First-principles data

- ThRu2Si2 (I4/mmm), dilute Ga solute: r2SCAN (remark: it replaces Si; with a chemical potential of -1.94 eV for the replaced atom) ΔH_sol (elemental solute reference) -0.89 eV
- Al1.792In0.208O3 (R-3c), random alloy: HSE06 calculated Eg 6.45 eV
- m-HfO2, O monovacancy neighboring a N dopant on an O site (VO–NO): HSE06 (remark: N_O–v_O(+6) may not be converged) M_tot (q = +6) 1 μ_B
- Ag2InGaS4 (I-4), Ag monovacancy (VAg), growth environment most conducive to this defect, lattice site 2c (0, 0.5, 0.25): r²SCAN with HSE06 band edges defect formation energy of the +1 charge state for EF at the valence band edge 1.63 eV, defect formation energy of the 0 charge state for EF at the valence band edge 1.20 eV, defect formation energy of the -1 charge state for EF at the valence band edge 1.30 eV
- MnPd0.25Ni0.75 (P4/mmm), random alloy: r2SCAN atomic volume 12.6 Å^3/atom
- wolframite InTaO4 (P2/c), neutral In vacancy, In-rich: r2SCAN energy of formation 9.46 eV
- Ag3BiO3 (I41), Bi antisite on the Ag site (BiAg), 8b site (0.03, 0.59, 0.12): r²SCAN with HSE06 band edges (remark: further charges may be stable) number of unpaired electrons (q = +2) 0.00, number of unpaired electrons (q = 0) 0.00, number of unpaired electrons (q = -1) 1, number of unpaired electrons (q = -2) 0.00
- WC-type NbN (P-6m2), dilute Pt solute: r2SCAN (remark: it replaces Nb) dissolution enthalpy under solute-saturated conditions 3.71 eV, volume change 1.6 Å³ per solute atom
- As2Te3O11(010) surface (P-1), terminated by O over Te, half a layer of O and As, from the bulk band edges: HSE06 valence band maximum below the vacuum level 7.22 eV
- PbFCl-type NdSF, interstitial H (H_i): r²SCAN with HSE06 band edges (remark: 4f levels left out) (+/0) thermodynamic transition level above the valence band edge 2.13 eV, (+/0) thermodynamic transition level below the conduction band edge 0.02 eV
- ScOCl (Pmmn), Cl on O's site, in the growth that favours it most: r²SCAN+rVV10 with HSE06 band edges (remark: further charges may be stable) defect formation energy at mid-gap 0.22 eV
- SrSc2(SeO3)4 (P-1), interstitial H (H_i): DD-RSH-CAM (+/−) thermodynamic transition level above the valence band edge 4.50 eV, (+/−) thermodynamic transition level below the conduction band edge 2.93 eV
- P4ON6 (Pnnm), O monovacancy (VO), in equilibrium with the competing phases the host would decompose into: r²SCAN with HSE06 band edges (remark: further charges may be stable) defect formation energy at mid-gap 1.47 eV
- Mg3P2 (Ia-3), N dopant on a P site (NP), 8a site (0, 0, 0), most favorable growth conditions for the defect: r²SCAN with HSE06 band edges defect formation energy of the +2 charge state for EF at the valence band edge 2.10 eV, defect formation energy of the +1 charge state for EF at the valence band edge 1.14 eV, defect formation energy of the 0 charge state for EF at the valence band edge 1.20 eV
- Na4GeO4 (P-1), interstitial H (H_i), defect formation energy minimized over growth conditions: r²SCAN with HSE06 band edges defect formation energy of the +1 charge state for EF at the valence band edge -1.88 eV, defect formation energy of the -1 charge state for EF at the valence band edge 5.36 eV
- Ba20Ga5Ir7O44 (Pm), neutral Ba vacancy, site 1a at 0.07 0 0.73, Ba-rich: r2SCAN formation energy of the unrelaxed defect 7.82 eV, change in total magnetic moment 0.0 μ_B
- K3Cd2SbO6 (C2/m), Cd antisite on the Sb site (CdSb), defect formation energy minimized over growth conditions: r²SCAN with HSE06 band edges defect formation energy of the -3 charge state for EF at the valence band edge 7.95 eV
- Sc4C3 (I-43d), Mg dopant on a Sc site (MgSc), defect formation energy minimized over growth conditions: r²SCAN with HSE06 band edges defect formation energy at mid-gap 0.52 eV
- BaAl2Ge2(001) surface (I4/mmm), terminated by half a layer of Ba over Ge: r2SCAN scalar surface stress ½ Tr f (positive if tensile) -0.1 N/m
- cerussite (PbCO3) (Pnma), interstitial Li: r²SCAN with HSE06 band edges (remark: further charges may be stable) ZPL energy for hole capture by the 0 charge state 3.85 eV, Franck–Condon shift for hole capture at charge 0 1.50 eV, mean phonon energy of the q → q + 1 hole-capture transition with q = 0 41 meV, classical nonradiative hole-trapping barrier (defect charge 0 before capture) 0.92 eV, PL peak position for radiative hole capture by the 0 charge state 2.35 eV, emission linewidth at room temperature for hole capture by the 0 charge state 0.72 eV
- SrCuAs2O7 (P21/c), neutral Sr monovacancy (VSr), under strontium-rich conditions: r2SCAN energy of formation 10.91 eV
- ordered CdTe0.5Se0.5(11-20) surface (P3m1), terminated by Cd2TeSe over Cd2TeSe, from the bulk band edges: HSE06 CBM depth below vacuum 4.62 eV
- LuTaO4 (I41/a), (001) surface, ending in 2 O over LuTa, from the bulk band edges: HSE06 valence band maximum below the vacuum level 8.74 eV
- wurtzite AlN (P63mc), C on N's site next to O on N's site: PBE0 (2+/+) thermodynamic transition level above the valence band edge 0.59 eV, (+/0) thermodynamic transition level above the valence band edge 1.51 eV, (0/2−) thermodynamic transition level above the valence band edge 5.94 eV